Simulation summary

compound, system, theory, remark, E_ads for reactive adsorption from the gas phase (negative if exothermic) [eV]
InEt3 adsorbed on bare β-Ga2O3(010), "coverage 0.73 per nm², reacted: split into InC4H10 (on O) and C2H5 (on Ga), 1 In-C bond opened", ωB97M-V//r²SCAN+rVV10, "not checked against measurements; the surface is metastable, as it has a lower form; other products may be lower", -3.97
InEt3 adsorbed on bare wurtzite ZnO(10-10), "coverage 0.75 per nm², reacted: split into InC4H10 (on O) and C2H5 (on Zn), 1 In-C bond opened", rev-vdW-DF2//r²SCAN+rVV10, not checked against measurements; other products may be lower, -2.02
"Br2 adsorbed on Si(100)-(2×1), with one OH and one H on each dimer, and every OH on the same side of the row", "coverage 0.85 per nm², reacted: split into 2 × Br (on Si), 1 Br-Br bond opened", ωB97M-V//r²SCAN+rVV10, not checked against measurements; other products may be lower, -2.98
MeSO3H adsorbed on bare Mo(110), "coverage 0.89 per nm², reacted: split into CH3SO (on Mo), O (on Mo) and OH (on Mo), 2 S-O bonds opened", r²SCAN+rVV10, this method missed its lab check; other products may be lower, -6.60
atomic N adsorbed on α-cristobalite SiO2(101) with 4.9 single silanols per nm², "coverage 0.61 per nm², reacted: NH (with H from the surface, on O)", r²SCAN+rVV10, this method missed its lab check; other products may be lower, -1.73
HfCp2Me2 adsorbed on bare α-MoO3(010), "coverage 0.77 per nm², reacted: its Hf on 1 O, rearranged, and in the adsorbate 1 Hf-C bond opened and 1 Hf-H and 1 C-C bonds formed", rev-vdW-DF2//r²SCAN+rVV10, "not checked against measurements; electrons probably enter the slab's conduction band, so it's sensitive to the cell and method; other products may be lower", -3.26
F atom adsorbed on H-terminated Ru(0001) (one H per fcc hollow), "coverage 0.99 per nm², reacted: HF (with H from the surface, unbound)", rev-vdW-DF2, not checked against measurements; other products may be lower, -3.59
adsorbed O atom on amorphous Al₂O₃ (7.2 OH/nm²), "coverage 0.90 per nm², reacted: O2H (with OH from the surface, on Al)", r²SCAN+rVV10, "not checked against measurements; one small patch, and a learned potential made the glass; the surface is metastable, as it has a lower form; other products may be lower", -1.89
"AlMe2Cl adsorbed on fluorinated bixbyite In2O3(111), with 3.4 bridging F per nm²", "coverage 0.56 per nm², reacted: split into AlC2H6 (on F and O) and Cl (on In), 1 Al-Cl bond opened", RPBE-D3//r²SCAN+rVV10, "not checked against measurements; counts from the monomer, though the vapour can be largely dimers; other products may be lower", -1.88
"TaCl₅ on unpassivated CoSi₂(111), Si-Co-Si trilayer-terminated", "coverage 0.91 per nm², reacted: split into TaCl3 (on Co and Si), Cl (on Si) and Cl (on Co and Si), 2 Ta-Cl bonds opened", rev-vdW-DF2, not checked against measurements; other products may be lower, -1.49
GeH₄ adsorbed on the clean RuAl(110) surface, "coverage 1.00 per nm², reacted: split into GeH2 (on Ru) and 2 × H (on Ru), 2 Ge-H bonds opened", rev-vdW-DF2, the same calculation in r2SCAN+rVV10 missed its lab check, -2.95
EtSH adsorbed on bare amorphous InGaZnO4, "coverage 0.86 per nm², reacted: split into C2H5S (on Zn) and H (on O), 1 S-H bond opened", r²SCAN+rVV10, "not checked against measurements; one small patch, and a learned potential made the glass; other products may be lower", -2.30